Simulation summary

Crystal & Space group & Method & Hole effective mass (harmonic mean over directions) [m₀] & Polycrystalline shear modulus in the Voigt-Reuss-Hill approximation [GPa] & Young's modulus (Voigt–Reuss–Hill average) [GPa] & Hill-averaged Poisson ratio & Polycrystalline P-wave velocity [km/s] \\
\hline
CsLiO & Cmcm & PBEsol & 3.089 & 4.68 & 13.10 & 0.400 & 2.870 \\